Computed values

FeAu$_{2}$In$_{2}$ (P$\bar{3}$m1); DFT-r2SCAN; formation energy per atom -0.05 eV atom⁻¹